Q: What does vdW-DF-cx give for K2Au4AsP in P1, No. 1 (remark: doubtful: it includes the strain energy of another functional's geometry)?
A: The relative energy E_rel (reference: I-4 ordering) is 1.825 meV atom⁻¹.

Task: estimate the AM05 result for Ag2InAsS4 in Aem2 (remark: doubtful: it includes the strain energy of another functional's geometry).
Answer: relative energy E_rel (reference: I-4 ordering) -18.78 meV atom⁻¹

Q: What does TM give for MgBeSnPbAs4 in P1, No. 1 (remark: doubtful: it includes the strain energy of another functional's geometry)?
A: The relative energy E_rel (reference: I-4 ordering) is -7.024 meV atom⁻¹.

Q: What does DFT (r2SCAN) give for MgAg2SnTe4 in Aem2?
A: The relative energy E_rel (reference: I-4 ordering) is 6.020 meV atom⁻¹.